Relaxed structures from a DFT study of Al(CH3)3 adsorbed on Al/Sc-terminated Al3Sc(111) precovered with 3.0 (Cp) per nm²

They can include metastable forms and reference structures, such as a clean host or a free molecule. Learned potentials proposed many of the starting structures, and made any amorphous part.

A slab (Al85C33H39Sc28), relaxed in rev-vdW-DF2 with the first 56 atoms held:
185
Lattice="15.3199 0 0 -7.66 13.2674 0 0 0 27.5" pbc="T T F"
Sc 0 0 6
Al 7.66 0 6
Al 2.736 0.948 6
Al 10.396 0.948 6
Sc 5.471 1.895 6
Al 13.131 1.895 6
Al 0.547 2.843 6
Al 8.207 2.843 6
Al 3.283 3.791 6
Sc 10.943 3.791 6
Al -1.641 4.738 6
Al 6.019 4.738 6
Sc 1.094 5.686 6
Al 8.754 5.686 6
Al -3.83 6.634 6
Al 3.83 6.634 6
Al -1.094 7.581 6
Sc 6.566 7.581 6
Al 1.641 8.529 6
Al 9.301 8.529 6
Sc -3.283 9.477 6
Al 4.377 9.477 6
Al -0.547 10.424 6
Al 7.113 10.424 6
Al -5.471 11.372 6
Sc 2.189 11.372 6
Al -2.736 12.32 6
Al 4.924 12.32 6
Al 6.019 0.316 8.364
Al 13.678 0.316 8.364
Al 1.094 1.264 8.364
Sc 8.754 1.264 8.364
Al 3.83 2.211 8.364
Al 11.49 2.211 8.364
Sc -1.094 3.159 8.364
Al 6.566 3.159 8.364
Al 1.641 4.107 8.364
Al 9.301 4.107 8.364
Sc 4.377 5.054 8.364
Al 12.037 5.054 8.364
Al -0.547 6.002 8.364
Al 7.113 6.002 8.364
Al 2.189 6.95 8.364
Sc 9.848 6.95 8.364
Al -2.736 7.897 8.364
Al 4.924 7.897 8.364
Sc 0 8.845 8.364
Al 7.66 8.845 8.364
Al -4.924 9.793 8.364
Al 2.736 9.793 8.364
Al -2.189 10.74 8.364
Sc 5.471 10.74 8.364
Al 0.547 11.688 8.364
Al 8.207 11.688 8.364
Sc -4.377 12.636 8.364
Al 3.283 12.636 8.364
Sc 2.208 2.568 10.732
Sc 7.69 4.402 10.677
Sc -2.195 6.322 10.746
Al 0.526 7.277 10.748
Sc 3.263 8.212 10.704
Sc 8.766 10.117 10.676
Sc -1.121 12.002 10.681
Sc 12.058 0.624 10.755
Al 4.37 0.67 10.781
Al -0.52 1.571 10.801
Al 7.074 1.567 10.776
Al 9.858 2.517 10.832
Al 4.954 3.508 10.844
Al 12.551 3.503 10.787
Al 2.761 5.399 10.755
Al 10.389 5.367 10.841
Al 5.504 6.337 10.801
Al 8.184 7.273 10.803
Al -4.397 8.207 10.845
Al -1.66 9.149 10.8
Al 6.024 9.129 10.783
Al 1.093 10.129 10.778
Al -3.831 11.035 10.786
Al 3.801 11.024 10.793
Al 6.574 11.975 10.829
Al 1.627 12.914 10.796
Al -6.057 12.974 10.753
Al -0.047 4.388 10.865
Al 2.669 0.879 13.029
Al 13.203 2.041 13.017
Al 8.124 2.751 13.002
Al 1.547 8.556 13.003
Al -0.544 10.395 13.017
Al -5.479 11.447 12.995
Al 4.882 12.165 13.034
Al -2.807 12.383 13
Al 7.636 0.022 13.116
Al 10.307 0.853 13.056
Al 3.303 3.958 13.082
Al 6.088 4.889 13.128
Al 8.682 5.793 13.126
Al 11.405 6.622 13.127
Al 4.009 6.663 13.143
Al -1.041 7.616 13.148
Al 9.198 8.474 13.14
Al 4.517 9.382 13.143
Al 7.088 10.248 13.095
Al 0.58 2.933 13.247
Sc 1.139 5.753 13.205
Al -1.579 4.78 13.347
Sc -3.319 9.522 13.53
Sc 7.57 13.247 13.513
Sc 5.365 1.939 13.587
Sc 10.877 3.73 13.57
Sc 2.159 11.312 13.697
Sc 6.616 7.569 14.426
H 2.093 6.811 14.975
H 9.165 1.674 15.514
H 4.976 13.049 15.521
C 6.06 13.099 15.537
C 9.834 2.529 15.575
C 3.986 2.704 15.59
H 3.051 3.263 15.57
C 9.444 3.896 15.647
H 8.426 4.274 15.617
H 6.627 10.941 15.644
C 6.935 11.981 15.631
H 3.272 0.591 15.738
C 14.498 1.011 15.684
C 4.102 1.289 15.694
C -4.54 9.693 15.738
C -2.369 10.449 15.685
C -3.729 10.856 15.66
H -1.51 11.111 15.722
H -4.076 11.883 15.681
H 11.838 1.568 15.834
H 14.124 2.026 15.773
C 11.242 2.469 15.751
C 5.284 3.257 15.763
H 5.504 4.318 15.805
C 1.693 6.147 15.774
C -3.676 8.571 15.835
H 2.822 8.876 15.752
C -2.339 9.035 15.801
H 0.272 9.709 15.826
H 9.696 9.664 15.806
C 2.49 9.913 15.778
C 1.142 10.357 15.827
C -7.07 12.471 15.823
C 0.532 0.621 15.851
C 5.467 0.974 15.917
C 10.612 4.668 15.891
H -1.455 8.418 15.928
C 3.328 11.051 15.92
C 6.196 2.192 15.964
C 11.718 3.787 15.951
Al 0.035 4.99 15.96
H -3.986 7.545 15.998
H 4.408 11.033 16.004
C 1.149 11.767 15.983
H -6.189 11.864 16.011
C 2.501 12.195 16.042
H 1.347 1.298 16.073
H 2.546 5.556 16.139
H 10.634 5.736 16.075
H 0.282 12.41 16.112
H -1.798 13.25 16.12
H 7.251 2.291 16.197
H 12.738 4.065 16.184
H -2.27 6.343 16.281
H 2.831 13.208 16.25
C 6.866 6.353 16.599
H 1.419 6.867 16.57
C 5.6 6.991 16.62
H 8.943 7.186 16.605
C 7.869 7.354 16.59
C 5.822 8.393 16.636
C 7.223 8.614 16.62
H 7.045 5.284 16.657
H 4.629 6.501 16.652
H 5.051 9.153 16.705
H 7.72 9.577 16.691
C -1.427 5.996 16.89
H 1.537 3.058 17.099
C 0.606 3.612 17.281
H -0.97 6.883 17.363
H -0.163 2.895 17.602
H -1.837 5.386 17.712
H 0.805 4.258 18.16

A slab (Al85C33H39Sc28), relaxed in rev-vdW-DF2 with the first 56 atoms held:
185
Lattice="15.3199 0 0 -7.66 13.2674 0 0 0 27.5" pbc="T T F"
Sc 0 0 6
Al 7.66 0 6
Al 2.736 0.948 6
Al 10.396 0.948 6
Sc 5.471 1.895 6
Al 13.131 1.895 6
Al 0.547 2.843 6
Al 8.207 2.843 6
Al 3.283 3.791 6
Sc 10.943 3.791 6
Al -1.641 4.738 6
Al 6.019 4.738 6
Sc 1.094 5.686 6
Al 8.754 5.686 6
Al -3.83 6.634 6
Al 3.83 6.634 6
Al -1.094 7.581 6
Sc 6.566 7.581 6
Al 1.641 8.529 6
Al 9.301 8.529 6
Sc -3.283 9.477 6
Al 4.377 9.477 6
Al -0.547 10.424 6
Al 7.113 10.424 6
Al -5.471 11.372 6
Sc 2.189 11.372 6
Al -2.736 12.32 6
Al 4.924 12.32 6
Al 6.019 0.316 8.364
Al 13.678 0.316 8.364
Al 1.094 1.264 8.364
Sc 8.754 1.264 8.364
Al 3.83 2.211 8.364
Al 11.49 2.211 8.364
Sc -1.094 3.159 8.364
Al 6.566 3.159 8.364
Al 1.641 4.107 8.364
Al 9.301 4.107 8.364
Sc 4.377 5.054 8.364
Al 12.037 5.054 8.364
Al -0.547 6.002 8.364
Al 7.113 6.002 8.364
Al 2.189 6.95 8.364
Sc 9.848 6.95 8.364
Al -2.736 7.897 8.364
Al 4.924 7.897 8.364
Sc 0 8.845 8.364
Al 7.66 8.845 8.364
Al -4.924 9.793 8.364
Al 2.736 9.793 8.364
Al -2.189 10.74 8.364
Sc 5.471 10.74 8.364
Al 0.547 11.688 8.364
Al 8.207 11.688 8.364
Sc -4.377 12.636 8.364
Al 3.283 12.636 8.364
Sc 12.029 0.635 10.669
Sc 2.203 2.552 10.683
Sc 7.662 4.42 10.717
Sc -2.186 6.29 10.717
Sc 3.289 8.24 10.728
Sc 8.763 10.104 10.696
Sc -1.119 12.005 10.709
Al 4.361 0.668 10.827
Al -0.534 1.551 10.774
Al 7.107 1.575 10.815
Al 9.877 2.535 10.789
Al 12.585 3.446 10.819
Al 4.948 3.464 10.795
Al 0.035 4.412 10.804
Al 2.739 5.39 10.821
Al 10.395 5.362 10.817
Al 5.454 6.31 10.764
Al 0.539 7.241 10.795
Al 8.238 7.258 10.766
Al -4.367 8.234 10.799
Al -1.665 9.156 10.811
Al 6.033 9.213 10.772
Al 1.094 10.117 10.816
Al -3.857 11.064 10.845
Al 1.654 12.922 10.792
Al -6.036 12.986 10.801
Al 3.846 11.081 10.852
Al 6.592 12.023 10.852
Al 8.302 2.787 13.024
Al 3.367 3.815 13.027
Al -1.562 4.63 13.025
Al 11.427 6.687 13.047
Al 1.542 8.489 13.032
Al 7.732 0.001 13.063
Al 10.366 0.914 13.06
Al 13.248 1.797 13.094
Al 0.502 2.692 13.094
Al 5.99 4.832 13.121
Al 3.895 6.64 13.139
Al -1.092 7.61 13.114
Sc 6.574 7.607 13.143
Al 9.255 8.476 13.092
Al 4.504 9.509 13.115
Al -0.564 10.366 13.069
Al -5.605 11.53 13.09
Al -2.83 12.396 13.073
Al 2.662 0.943 13.195
Al 8.738 5.743 13.161
Al 5.033 12.355 13.151
Al 7.131 10.486 13.254
Sc 5.543 1.928 13.63
Sc 10.985 3.806 13.567
Sc 1.12 5.643 13.608
Sc -3.344 9.532 13.605
Sc 2.201 11.3 13.625
Sc 15.292 0.004 14.366
H 7.141 8.357 15.579
C 6.605 2.941 15.712
H 2.702 3.741 15.729
H 7.335 3.747 15.683
H -1.903 3.869 15.723
C 12.334 3.869 15.702
C 2.005 4.573 15.725
C 11.506 5.02 15.737
H 6.257 6.775 15.711
H 2.993 8.874 15.674
C -4.742 9.883 15.683
C 2.632 9.901 15.707
H -5.813 10.082 15.652
C -3.71 10.86 15.728
H -3.862 11.935 15.715
H 7.868 1.095 15.756
C 6.881 1.548 15.763
H 11.848 1.693 15.84
C 11.502 2.721 15.78
H 0.064 3.498 15.793
C 0.595 4.443 15.771
C 10.157 4.584 15.848
H -3.459 6.045 15.784
C 2.324 5.956 15.832
C -4.138 8.607 15.836
H 0.406 9.672 15.805
C 1.277 10.321 15.789
C 3.453 11.055 15.817
C 5.652 0.86 15.923
C 5.203 3.111 15.857
C 10.158 3.166 15.881
H 4.704 4.072 15.938
C 0.035 5.743 15.889
H 3.325 6.377 15.919
C 1.105 6.673 15.935
H 10.639 7.669 15.91
C -2.473 10.187 15.894
H 4.539 11.044 15.851
C 1.261 11.729 15.938
C 4.612 1.827 15.98
H 9.293 2.533 16.041
H 9.284 5.223 15.965
H -1.018 5.976 16.018
C -2.737 8.792 15.961
H -1.505 10.663 16.027
C 2.607 12.186 15.954
H 3.56 1.612 16.149
H 1.006 7.74 16.103
H -1.997 8.016 16.143
H 0.374 12.334 16.096
H -2.118 13.057 16.065
H 2.925 13.212 16.116
C 6.517 7.713 16.237
H 5.584 8.271 16.428
C 14.632 1.057 16.541
H 7.24 10.988 16.536
C 7.385 12.066 16.53
H 5.29 12.861 16.512
C 6.36 13.047 16.506
C 0.716 0.871 16.589
H 14.104 2.004 16.593
C -6.688 12.743 16.582
H 1.457 1.662 16.664
H -5.713 12.274 16.659
Al 7.521 7.363 17.906
H 7.094 4.789 18.036
H 9.317 9.149 18.276
H 8.724 5.201 18.613
C 7.672 5.535 18.603
C 8.382 8.88 18.801
H 7.757 9.787 18.798
H 7.332 5.493 19.651
H 8.654 8.659 19.844

A slab (Al85C33H39Sc28), relaxed in rev-vdW-DF2 with the first 56 atoms held:
185
Lattice="15.3199 0 0 -7.66 13.2674 0 0 0 27.5" pbc="T T F"
Sc 0 0 6
Al 7.66 0 6
Al 2.736 0.948 6
Al 10.396 0.948 6
Sc 5.471 1.895 6
Al 13.131 1.895 6
Al 0.547 2.843 6
Al 8.207 2.843 6
Al 3.283 3.791 6
Sc 10.943 3.791 6
Al -1.641 4.738 6
Al 6.019 4.738 6
Sc 1.094 5.686 6
Al 8.754 5.686 6
Al -3.83 6.634 6
Al 3.83 6.634 6
Al -1.094 7.581 6
Sc 6.566 7.581 6
Al 1.641 8.529 6
Al 9.301 8.529 6
Sc -3.283 9.477 6
Al 4.377 9.477 6
Al -0.547 10.424 6
Al 7.113 10.424 6
Al -5.471 11.372 6
Sc 2.189 11.372 6
Al -2.736 12.32 6
Al 4.924 12.32 6
Al 6.019 0.316 8.364
Al 13.678 0.316 8.364
Al 1.094 1.264 8.364
Sc 8.754 1.264 8.364
Al 3.83 2.211 8.364
Al 11.49 2.211 8.364
Sc -1.094 3.159 8.364
Al 6.566 3.159 8.364
Al 1.641 4.107 8.364
Al 9.301 4.107 8.364
Sc 4.377 5.054 8.364
Al 12.037 5.054 8.364
Al -0.547 6.002 8.364
Al 7.113 6.002 8.364
Al 2.189 6.95 8.364
Sc 9.848 6.95 8.364
Al -2.736 7.897 8.364
Al 4.924 7.897 8.364
Sc 0 8.845 8.364
Al 7.66 8.845 8.364
Al -4.924 9.793 8.364
Al 2.736 9.793 8.364
Al -2.189 10.74 8.364
Sc 5.471 10.74 8.364
Al 0.547 11.688 8.364
Al 8.207 11.688 8.364
Sc -4.377 12.636 8.364
Al 3.283 12.636 8.364
Sc 12.042 0.637 10.684
Sc 2.201 2.527 10.697
Sc 7.662 4.43 10.694
Sc -2.186 6.315 10.72
Sc 3.279 8.21 10.692
Sc 8.745 10.115 10.723
Sc -1.089 12.011 10.718
Al 4.386 0.633 10.825
Al -0.527 1.562 10.81
Al 7.108 1.6 10.803
Al 9.86 2.545 10.823
Al 4.935 3.459 10.787
Al 12.583 3.476 10.817
Al 0.028 4.424 10.805
Al 2.719 5.382 10.783
Al 10.409 5.36 10.812
Al 5.491 6.339 10.786
Al 0.548 7.266 10.825
Al 8.204 7.277 10.829
Al -4.402 8.195 10.767
Al 6.004 9.146 10.81
Al -1.606 9.156 10.763
Al 1.104 10.133 10.81
Al -3.837 11.09 10.764
Al 3.809 11.057 10.822
Al 6.56 12.013 10.83
Al -6.036 12.949 10.806
Al 1.654 12.95 10.819
Al 7.683 0.108 13.045
Al 3.309 3.866 13.022
Al -1.552 4.68 13.039
Al 5.964 4.756 13.025
Al 3.878 6.594 13.028
Al 2.717 0.882 13.055
Al 10.365 0.99 13.089
Al 13.199 1.901 13.066
Al 0.522 2.82 13.122
Al 8.255 2.837 13.116
Al 8.817 5.712 13.067
Al -3.866 6.716 13.127
Al -1.104 7.642 13.141
Al 1.596 8.598 13.061
Sc -3.279 9.481 13.133
Al 4.349 9.526 13.144
Al -0.589 10.365 13.122
Al 7.009 10.394 13.051
Al -5.386 11.371 13.13
Al 4.873 12.277 13.095
Al 9.358 8.523 13.159
Al -2.772 12.284 13.151
Sc 5.436 1.913 13.612
Sc 1.112 5.724 13.644
Sc 11.015 3.83 13.669
Sc 6.583 7.566 13.679
Sc 7.651 13.199 13.687
Sc 2.108 11.423 13.761
H -2.365 9.216 15.543
H -2.569 5.681 15.729
H -0.399 12.03 15.731
C 5.131 0.752 15.848
H 3.028 1.537 15.782
C 4.097 1.724 15.756
C 4.699 3.007 15.777
H 13.34 3.035 15.782
C 12.345 3.471 15.8
H 4.161 3.946 15.817
C 12.04 4.858 15.759
C 2.394 5.854 15.825
C 7.436 6.538 15.837
C 1.56 6.998 15.788
H 1.91 8.025 15.809
H 8.4 10.788 15.753
H 5.808 11.592 15.805
C 0.661 11.798 15.815
C 8.038 11.813 15.781
C 6.682 12.236 15.823
H 9.295 0.546 15.886
C 6.367 1.442 15.922
C 6.104 2.835 15.869
C 1.566 4.705 15.912
C 10.635 4.997 15.899
C 0.218 5.144 15.948
H 5.483 5.48 15.915
H 8.134 5.708 15.861
H 3.476 5.875 15.874
C 6.026 6.416 15.865
C 0.209 6.56 15.867
H -0.667 7.201 15.949
C 5.47 7.718 15.939
C 7.759 7.921 15.907
H -3.851 10.203 15.851
C 1.21 10.496 15.948
C 1.728 12.732 15.903
H -2.674 12.946 15.94
C -6.464 12.965 15.916
C 14.324 0.377 15.971
C 0.35 0.831 16.029
C 11.131 2.757 15.954
H 6.839 3.628 15.975
H 1.906 3.68 16.028
C 10.071 3.7 16.015
H 10.117 5.948 15.975
H 4.415 7.957 16.04
H 8.761 8.341 15.984
C 6.542 8.646 15.973
H 0.631 9.578 15.979
H -5.381 12.944 15.993
H 7.341 0.993 16.076
H 13.433 0.985 16.097
H 11.044 1.681 16.078
H -0.646 4.508 16.098
H 6.443 9.715 16.113
C 2.614 10.624 16.109
C 2.933 12.008 16.08
H 0.664 1.857 16.203
H 9.024 3.465 16.193
H 3.916 12.444 16.234
C -3.167 9.449 16.278
H 3.321 9.818 16.289
H -3.731 8.514 16.439
Al -2.293 10.054 17.948
H -0.976 7.847 18.41
H -3.68 12.222 18.358
H -1.945 12.537 18.51
H 0.045 9.276 18.645
C -2.735 11.798 18.729
C -0.973 8.877 18.797
H -2.8 11.736 19.827
H -1.123 8.827 19.888

A slab (Al85C33H39Sc28), relaxed in rev-vdW-DF2 with the first 56 atoms held:
185
Lattice="15.3199 0 0 -7.66 13.2674 0 0 0 27.5" pbc="T T F"
Sc 0 0 6
Al 7.66 0 6
Al 2.736 0.948 6
Al 10.396 0.948 6
Sc 5.471 1.895 6
Al 13.131 1.895 6
Al 0.547 2.843 6
Al 8.207 2.843 6
Al 3.283 3.791 6
Sc 10.943 3.791 6
Al -1.641 4.738 6
Al 6.019 4.738 6
Sc 1.094 5.686 6
Al 8.754 5.686 6
Al -3.83 6.634 6
Al 3.83 6.634 6
Al -1.094 7.581 6
Sc 6.566 7.581 6
Al 1.641 8.529 6
Al 9.301 8.529 6
Sc -3.283 9.477 6
Al 4.377 9.477 6
Al -0.547 10.424 6
Al 7.113 10.424 6
Al -5.471 11.372 6
Sc 2.189 11.372 6
Al -2.736 12.32 6
Al 4.924 12.32 6
Al 6.019 0.316 8.364
Al 13.678 0.316 8.364
Al 1.094 1.264 8.364
Sc 8.754 1.264 8.364
Al 3.83 2.211 8.364
Al 11.49 2.211 8.364
Sc -1.094 3.159 8.364
Al 6.566 3.159 8.364
Al 1.641 4.107 8.364
Al 9.301 4.107 8.364
Sc 4.377 5.054 8.364
Al 12.037 5.054 8.364
Al -0.547 6.002 8.364
Al 7.113 6.002 8.364
Al 2.189 6.95 8.364
Sc 9.848 6.95 8.364
Al -2.736 7.897 8.364
Al 4.924 7.897 8.364
Sc 0 8.845 8.364
Al 7.66 8.845 8.364
Al -4.924 9.793 8.364
Al 2.736 9.793 8.364
Al -2.189 10.74 8.364
Sc 5.471 10.74 8.364
Al 0.547 11.688 8.364
Al 8.207 11.688 8.364
Sc -4.377 12.636 8.364
Al 3.283 12.636 8.364
Sc 12.043 0.634 10.684
Sc 2.203 2.526 10.697
Sc 7.664 4.429 10.695
Sc -2.184 6.313 10.72
Sc 3.28 8.208 10.692
Sc 8.749 10.114 10.723
Sc -1.087 12.009 10.718
Al 4.388 0.632 10.825
Al -0.524 1.558 10.806
Al 7.112 1.598 10.806
Al 9.862 2.542 10.823
Al 4.939 3.456 10.784
Al 12.587 3.473 10.819
Al 0.032 4.422 10.803
Al 2.723 5.38 10.787
Al 10.414 5.357 10.809
Al 5.494 6.337 10.785
Al 0.55 7.262 10.823
Al 8.207 7.275 10.831
Al -4.399 8.192 10.768
Al 6.007 9.142 10.809
Al -1.602 9.153 10.764
Al 1.106 10.131 10.811
Al -3.833 11.087 10.762
Al 3.813 11.054 10.825
Al 6.563 12.01 10.831
Al -6.032 12.948 10.807
Al 1.656 12.947 10.816
Al 7.693 0.101 13.045
Al 3.321 3.856 13.021
Al -1.543 4.68 13.038
Al 5.967 4.747 13.026
Al 3.888 6.593 13.029
Al 2.724 0.882 13.057
Al 10.367 0.982 13.087
Al 13.21 1.891 13.063
Al 0.525 2.812 13.12
Al 8.263 2.834 13.118
Al 8.831 5.703 13.066
Al -3.86 6.711 13.132
Al -1.098 7.634 13.148
Al 1.598 8.587 13.058
Sc -3.273 9.477 13.131
Al 4.362 9.514 13.145
Al -0.585 10.362 13.122
Al 7.014 10.384 13.051
Al -5.378 11.367 13.128
Al -2.768 12.28 13.149
Al 4.882 12.273 13.096
Al 9.366 8.521 13.159
Sc 5.448 1.903 13.617
Sc 1.124 5.713 13.642
Sc 11.028 3.82 13.665
Sc 6.597 7.555 13.683
Sc 2.12 11.411 13.75
Sc 7.66 13.189 13.688
H -2.398 9.102 15.565
H -2.531 5.647 15.726
H 8.433 10.766 15.735
H -0.374 11.997 15.739
C 5.155 0.724 15.845
H 3.056 1.518 15.801
C 4.125 1.701 15.77
C 4.732 2.98 15.796
H 13.372 3 15.755
C 12.378 3.438 15.783
H 4.199 3.921 15.845
C 12.076 4.826 15.755
H 8.173 5.675 15.833
C 2.43 5.823 15.811
H 3.513 5.843 15.848
C 7.475 6.506 15.821
C 1.596 6.967 15.793
H 1.947 7.993 15.817
H 5.837 11.554 15.801
C 0.687 11.765 15.815
C 8.065 11.789 15.771
C 6.707 12.204 15.821
H 9.321 0.512 15.905
C 6.396 1.408 15.915
C 11.164 2.725 15.94
C 6.138 2.802 15.875
C 1.603 4.673 15.897
C 10.673 4.968 15.908
H 5.523 5.446 15.911
C 6.065 6.383 15.863
C 0.246 6.529 15.882
C 7.799 7.888 15.902
H -3.727 10.294 15.867
C 1.237 10.461 15.931
C 1.754 12.698 15.909
C -6.443 12.944 15.91
H -2.652 12.917 15.934
C 14.341 0.343 15.979
C 0.364 0.804 16.035
H 1.942 3.647 16.001
H 6.876 3.591 15.981
C 10.106 3.671 16.019
C 0.255 5.113 15.951
H 10.158 5.919 15.998
H -0.629 7.169 15.979
C 5.509 7.684 15.957
H 8.801 8.307 15.974
C 6.582 8.612 15.989
H 0.659 9.542 15.951
H -5.36 12.929 15.983
H 13.448 0.945 16.113
H 7.368 0.954 16.059
H 11.075 1.649 16.056
H -0.608 4.476 16.105
H 4.456 7.922 16.071
H 6.485 9.68 16.14
C 2.642 10.589 16.088
C 2.959 11.973 16.072
H 0.674 1.831 16.214
H 9.061 3.437 16.204
H 3.943 12.407 16.226
C -3.141 9.468 16.307
H 3.35 9.781 16.255
H -3.826 8.625 16.509
Al -2.165 9.994 17.949
H -3.343 12.273 18.418
H -1.162 7.649 18.496
H 0.093 8.897 18.479
H -1.582 12.443 18.456
C -2.414 11.774 18.735
C -0.951 8.693 18.775
H -2.414 11.726 19.836
H -0.978 8.761 19.874

A slab (Al85C33H39Sc28), relaxed in rev-vdW-DF2 with the first 56 atoms held:
185
Lattice="15.3199 0 0 -7.66 13.2674 0 0 0 27.5" pbc="T T F"
Sc 0 0 6
Al 7.66 0 6
Al 2.736 0.948 6
Al 10.396 0.948 6
Sc 5.471 1.895 6
Al 13.131 1.895 6
Al 0.547 2.843 6
Al 8.207 2.843 6
Al 3.283 3.791 6
Sc 10.943 3.791 6
Al -1.641 4.738 6
Al 6.019 4.738 6
Sc 1.094 5.686 6
Al 8.754 5.686 6
Al -3.83 6.634 6
Al 3.83 6.634 6
Al -1.094 7.581 6
Sc 6.566 7.581 6
Al 1.641 8.529 6
Al 9.301 8.529 6
Sc -3.283 9.477 6
Al 4.377 9.477 6
Al -0.547 10.424 6
Al 7.113 10.424 6
Al -5.471 11.372 6
Sc 2.189 11.372 6
Al -2.736 12.32 6
Al 4.924 12.32 6
Al 6.019 0.316 8.364
Al 13.678 0.316 8.364
Al 1.094 1.264 8.364
Sc 8.754 1.264 8.364
Al 3.83 2.211 8.364
Al 11.49 2.211 8.364
Sc -1.094 3.159 8.364
Al 6.566 3.159 8.364
Al 1.641 4.107 8.364
Al 9.301 4.107 8.364
Sc 4.377 5.054 8.364
Al 12.037 5.054 8.364
Al -0.547 6.002 8.364
Al 7.113 6.002 8.364
Al 2.189 6.95 8.364
Sc 9.848 6.95 8.364
Al -2.736 7.897 8.364
Al 4.924 7.897 8.364
Sc 0 8.845 8.364
Al 7.66 8.845 8.364
Al -4.924 9.793 8.364
Al 2.736 9.793 8.364
Al -2.189 10.74 8.364
Sc 5.471 10.74 8.364
Al 0.547 11.688 8.364
Al 8.207 11.688 8.364
Sc -4.377 12.636 8.364
Al 3.283 12.636 8.364
Sc 12.029 0.635 10.673
Sc 2.202 2.553 10.687
Sc 7.663 4.423 10.721
Sc -2.188 6.29 10.719
Al 5.452 6.301 10.748
Al 8.249 7.26 10.748
Sc 3.292 8.239 10.734
Sc 8.761 10.104 10.706
Sc -1.119 12.005 10.717
Al 4.361 0.67 10.825
Al -0.533 1.554 10.774
Al 7.108 1.577 10.816
Al 9.876 2.539 10.784
Al 12.591 3.447 10.82
Al 4.951 3.46 10.789
Al 0.038 4.414 10.795
Al 2.739 5.389 10.816
Al 10.398 5.363 10.809
Al 0.539 7.243 10.801
Al -4.364 8.242 10.79
Al -1.661 9.154 10.816
Al 6.027 9.226 10.759
Al 1.096 10.117 10.816
Al -3.859 11.066 10.847
Al 6.596 12.026 10.848
Al 1.655 12.922 10.79
Al -6.037 12.985 10.802
Al 3.845 11.081 10.854
Al 8.306 2.795 13.027
Al 3.384 3.809 13.02
Al -1.544 4.638 13.024
Al 11.424 6.702 13.038
Sc 6.582 7.607 13.042
Al 1.545 8.498 13.039
Al 7.737 0.004 13.059
Al 10.367 0.93 13.055
Al 13.25 1.795 13.092
Al 0.501 2.702 13.095
Al 5.995 4.839 13.14
Al 3.919 6.646 13.136
Al -1.09 7.603 13.123
Al 9.251 8.476 13.108
Al 4.513 9.498 13.134
Al -0.556 10.363 13.076
Al -5.614 11.537 13.097
Al -2.834 12.402 13.073
Al 5.053 12.357 13.15
Al 2.667 0.95 13.199
Al 8.732 5.75 13.158
Al 7.131 10.474 13.3
Sc 10.989 3.824 13.524
Sc 5.554 1.928 13.635
Sc 1.139 5.648 13.598
Sc -3.343 9.538 13.594
Sc 2.21 11.312 13.61
Sc -0.017 0.028 14.386
C 12.371 3.944 15.622
H 7.926 1.127 15.729
C 6.928 1.555 15.746
C 11.551 2.789 15.742
C 6.617 2.941 15.721
H 2.708 3.686 15.688
H 7.327 3.766 15.704
H -1.866 3.956 15.657
C 2.048 4.549 15.686
C 11.532 5.088 15.656
H -3.44 6.115 15.704
H 3.095 8.957 15.711
C -4.727 9.934 15.677
C 2.696 9.97 15.713
H -5.792 10.159 15.662
C -3.668 10.884 15.711
H -3.793 11.963 15.707
H 11.908 1.766 15.828
H 0.069 3.561 15.841
C 0.64 4.48 15.784
C 10.189 4.642 15.807
C 2.436 5.917 15.771
H 3.457 6.287 15.847
C -4.158 8.643 15.833
H 0.479 9.672 15.846
C 1.329 10.347 15.795
C 3.48 11.153 15.796
H 4.565 11.174 15.832
C 5.719 0.835 15.909
C 5.214 3.074 15.884
C 10.206 3.226 15.866
C 0.141 5.808 15.931
C 1.261 6.694 15.911
H 10.59 7.726 15.935
C -2.752 8.791 15.946
C -2.449 10.178 15.872
C 1.268 11.757 15.916
C 2.599 12.258 15.918
C 4.656 1.775 15.993
H 4.695 4.021 15.994
H 9.319 5.279 15.951
H -0.905 6.094 16.008
H -1.468 10.625 16.011
H -2.022 13.028 16.043
H 10.546 0.029 16.065
H 9.35 2.588 16.058
H 1.217 7.764 16.07
H -2.034 7.998 16.138
H 0.363 12.335 16.078
H 3.612 1.533 16.178
C 14.667 1.126 16.549
C 6.408 13.11 16.549
C 0.754 0.955 16.576
H 1.488 1.755 16.628
H -1.191 2.068 16.593
H 7.309 11.061 16.611
C 7.443 12.14 16.576
C -6.636 12.831 16.592
H 5.341 12.915 16.585
H -5.654 12.374 16.659
H -0.675 8.377 18.115
H -2.329 5.396 18.262
H -1.381 3.897 18.412
H 1.052 8.444 18.547
Al 0.214 5.96 18.621
H 1.95 4.016 18.683
H 2.8 5.581 18.708
C -1.468 4.935 18.773
C 0.1 7.931 18.761
C 1.905 5.049 19.065
H -1.741 4.868 19.841
H -0.179 8.203 19.795
H 1.995 4.98 20.164
